Computed values

* Ca2Eu2As2O (Cmm2), 2 + 2 superlattice: HSE06 energy of formation -1.77 eV/atom